Q: What does LDA on r2SCAN+rVV10 geometries give for a missing O atom at the (010) 180° domain wall of ferroelectric orthorhombic HfO2 (space group Pca2₁) (with the tetragonal pattern reversed and the polar layers in register, which is locally Pbca, at +1% biaxial strain across the polar axis, charge 0, defect at (0.25, 0.75, 0.25) of the non-polar parent's cell, 3-fold O site, one defect per 53 Å² of wall) (remark: not checked against measurements)?
A: The binding energy of the defect to the domain wall, positive for attraction is 0.015 eV and the magnitude of the energy change of the defect from one domain to the other is 0.001 eV.

Task: estimate the PBEsol on r2SCAN+rVV10 geometries result for Sc in place of Al paired with a vacancy of N at the 180° domain wall on (11-20) in wurtzite AlN (the armchair inversion boundary, charge +1, defect at (0.333, 0.667, 0) and (-0.333, 0.333, 0) of the non-polar parent's cell, one defect per 107 Å² of wall) (remark: not checked against measurements; uncorrected for its images' field, which can attract the wall).
Answer: binding energy of the defect to the domain wall, positive for attraction 0.297 eV and magnitude of the energy change of the defect from one domain to the other 0.000 eV

Task: estimate the r2SCAN on r2SCAN+rVV10 geometries result for a missing O atom at the (010) 180° domain wall of ferroelectric orthorhombic Hf0.5Zr0.5O2 (space group Pca2₁) (with the tetragonal pattern reversed and the polar layers in register, which is locally Pbca, cations ordered in planes that alternate along c, at +1% biaxial strain across the polar axis, charge 0, defect at (0.25, 0.25, 0.25) of the non-polar parent's cell, 4-fold O site, one defect per 53 Å² of wall) (remark: not checked against measurements).
Answer: binding energy of the defect to the domain wall, positive for attraction 0.015 eV and magnitude of the energy change of the defect from one domain to the other 0.017 eV